Computed values

At the r²SCAN level, substitutional Pt on the Pd site (PtPd) (site 3 of 3) in La2Pd4InSi3 in P-4m2 (1 in every 16 substituted) shows a density of states within about 0.4 eV of the Fermi energy of 0.527 states/eV per atom.
According to GGA-PBEsol, Au8MgIn15 in F-43m (remark: doubtful) has a density of states within about 0.4 eV of the Fermi energy of 0.314 states/eV per atom.
At the LDA level, a neutral Al vacancy defect (VAl) (next to 4 Al and 10 Mo) in Mo4Al3 in I4/mmm (cell size N_atoms = 35) shows a density of states within about 0.4 eV of the Fermi energy of 0.570 states/eV per atom.
According to r²SCAN+SOC, Ru3CoAl4 in P4/mmm has a density of states within about 0.4 eV of the Fermi energy of 0.644 states/eV per atom.
At the r²SCAN level, a neutral Zr vacancy defect (VZr) (site 2 of 3) in HfZr3Sb2As2 in P3m1 (cell size N_atoms = 32) shows a density of states within about 0.4 eV of the Fermi energy of 0.427 states/eV per atom.
According to vdW-DF-cx, Mg4Rh2PtAu in R-3m has a density of states within about 0.4 eV of the Fermi energy of 0.274 states/eV per atom.
At the GGA-PBEsol level, YNi4Ga6 in P-6m2 shows a density of states within about 0.4 eV of the Fermi energy of 0.388 states/eV per atom.
At the r²SCAN level, a neutral W vacancy defect (VW) (next to 2 Mo and 6 W) in ordered W0.875Mo0.125 in Im-3m (cell size N_atoms = 32) shows a density of states within about 0.4 eV of the Fermi energy of 0.456 states/eV per atom.
At the AM05 level, substitutional Ru on the Fe site (RuFe) in Fe2CoNi4 in I4/mmm (25% Ru-doped) shows a density of states within about 0.4 eV of the Fermi energy of 1.412 states/eV per atom, a spin polarisation in the vicinity of the Fermi level of -22.71 %, a net magnetic moment of the simulation cell (spin only) of 12.99 μ_B and a largest on-site spin moment of 2.397 μ_B.
At the r²SCAN level, neutral Li at an interstitial site (Li_i) in MgIrZn2O6 in R3 (cell size N_atoms = 40) shows a density of states within about 0.4 eV of the Fermi energy of 0.538 states/eV per atom.
At the HSE12s level, substitutional Zr on the Nb site (ZrNb) (site 3 of 3) in BaNb7O9 in P4/mmm (1 in every 14 substituted) shows a density of states within about 0.4 eV of the Fermi energy of 0.152 states/eV per atom.
At the LDA level, substitutional Sb on the Ge site (Sb_Ge) in Sc2V2GeSi in P4mm (1 in every 4 substituted) shows a density of states within about 0.4 eV of the Fermi energy of 0.880 states/eV per atom, a net magnetic moment of the simulation cell (spin only) of 0.000 μ_B and a largest on-site spin moment of 0.000 μ_B.
At the HSE level, BaPd6Si4 in P-6m2 shows a density of states within about 0.4 eV of the Fermi energy of 0.325 states/eV per atom.
At the N12 level, Mn substituting for Fe in HfFe4Al8 in I4/mmm (25% Mn) shows a density of states within about 0.4 eV of the Fermi energy of 0.632 states/eV per atom, a spin polarisation in the vicinity of the Fermi level of -11.29 %, a net magnetic moment of the simulation cell (spin only) of 4.731 μ_B and a largest on-site spin moment of 1.406 μ_B.
At the BEEF-vdW level, Mg substituting for In in U2Ni2In in P4/mbm (1 in 6) shows a density of states within about 0.4 eV of the Fermi energy of 2.203 states/eV per atom, a net magnetic moment of the simulation cell (spin only) of 19.12 μ_B and a largest on-site spin moment of 1.724 μ_B.
According to HSE, substitutional Bi on the Si site (BiSi) in Zr2TaSi2 in P4/mbm (25% Bi-doped) (remark: doubtful: the average over energy may be far from the value at the Fermi level itself, and can even change the other way) has a density of states within about 0.4 eV of the Fermi energy of 0.322 states/eV per atom.